DFT results

formula & symmetry & case & method & result \\
\hline
Na2Ir2O7 & I41md & (112) surface & r2SCAN meta-GGA & surface energy 0.97 J/m2 \\
(11$\bar{2}$0) GaO$_3$Sc surface & P6$_3$cm & - & band alignment (HSE06, as a correction to r2SCAN) & barrier for electrons from cubic SiC by HSE06 1.89 eV; barrier for holes from cubic SiC by HSE06 0.87 eV; limiting barrier from cubic SiC by HSE06 at the most stable face 0.87 eV \\
SrSnSiO5 & C2/c & - & HSE06 hybrid DFT & volume 12.9 Å³/atom \\
Bi$_3$N$_2$O$_{10}$ & P2 & - & HSE06 hybrid DFT & calculated band gap 1.46 eV \\